{"compound": "Mg₅Ag₅Sb", "space_group": "P3m1", "system": "(0001) facet", "method": "r2SCAN+rVV10", "γ_surf [J m⁻²]": 0.82}
{"compound": "K2SnCl2F2", "space_group": "Pnma", "system": "(011) surface", "method": "r2SCAN+rVV10", "γ_surf [J m⁻²]": 0.31}
{"compound": "Fe₂Ni₃Cu", "space_group": "Cmmm", "system": "(511) facet", "method": "r2SCAN", "γ_surf [J m⁻²]": 2.23}
{"compound": "Sr₃UO₆", "space_group": "P2₁/c", "system": "(11-2) facet", "method": "r2SCAN", "γ_surf [J m⁻²]": 1.05}
{"compound": "BeCl₂", "space_group": "Cmce", "system": "(110) facet", "method": "r2SCAN+rVV10", "γ_surf [J m⁻²]": 0.09}
{"compound": "AgGaSi₂As₂P₂", "space_group": "C2", "system": "(130) facet", "method": "r2SCAN", "γ_surf [J m⁻²]": 0.74}
{"compound": "ScWN3", "space_group": "R3c", "system": "(10-14) surface", "method": "r2SCAN", "remark": "may be polar", "γ_surf [J m⁻²]": 2.31}
{"compound": "ScCuZnAsP", "space_group": "P3m1", "system": "(01-12) facet", "method": "r2SCAN", "γ_surf [J m⁻²]": 0.73}
{"compound": "Re₂IrAl₂", "space_group": "I4/mmm", "system": "(105) facet", "method": "r2SCAN", "γ_surf [J m⁻²]": 2.62}
{"compound": "Cu₂ZnSnSe₂S₂", "space_group": "Fmm2", "system": "(001) facet", "method": "r2SCAN", "γ_surf [J m⁻²]": 0.37}
{"compound": "Cd₅P₂I₄", "space_group": "Cm", "system": "(11-2) facet", "method": "r2SCAN+rVV10", "γ_surf [J m⁻²]": 0.32}
{"compound": "In₂Ta₄O₁₁", "space_group": "R-3c", "system": "(01-12) facet", "method": "r2SCAN", "γ_surf [J m⁻²]": 0.81}
{"compound": "Y₃InC₂", "space_group": "Cmcm", "system": "(041) facet", "method": "r2SCAN", "γ_surf [J m⁻²]": 1.22}
{"compound": "NF₃", "space_group": "P-1", "system": "(-121) facet", "method": "r2SCAN+rVV10", "γ_surf [J m⁻²]": 0.10}
{"compound": "LuBO₃", "space_group": "C2/c", "system": "(010) facet", "method": "r2SCAN", "γ_surf [J m⁻²]": 0.83}
{"compound": "Rb2PdP2", "space_group": "Cmcm", "system": "(010) surface", "method": "r2SCAN+rVV10", "γ_surf [J m⁻²]": 0.34}
{"compound": "NiPdSi", "space_group": "P-62m", "system": "(20-21) facet, ISPIN = 1", "method": "r2SCAN", "γ_surf [J m⁻²]": 1.84}
{"compound": "NbV₂", "space_group": "Fd-3m", "system": "(210) facet", "method": "r2SCAN+rVV10", "γ_surf [J m⁻²]": 3.10}
{"compound": "Fe2RuTe3Se3", "space_group": "Pmn21", "system": "(011) surface, no spin", "method": "r2SCAN+rVV10", "remark": "may be polar", "γ_surf [J m⁻²]": 1.28}
{"compound": "SrIn₂As₂", "space_group": "P6₃/mmc", "system": "(0001) facet", "method": "r2SCAN", "γ_surf [J m⁻²]": 0.86}
{"compound": "HBO₂", "space_group": "Pna2₁", "system": "(110) facet", "method": "r2SCAN", "γ_surf [J m⁻²]": 0.21}
{"compound": "Mn₃Bi₂Sb", "space_group": "P6₃/mmc", "system": "(21-30) facet", "method": "r2SCAN", "γ_surf [J m⁻²]": 0.77}
{"compound": "L10-ordered MnIr", "system": "(100) facet", "method": "r2SCAN", "γ_surf [J m⁻²]": 2.67}
{"compound": "Sr₅Al₂Sb₆", "space_group": "Pbam", "system": "(041) facet", "method": "r2SCAN+rVV10", "γ_surf [J m⁻²]": 0.67}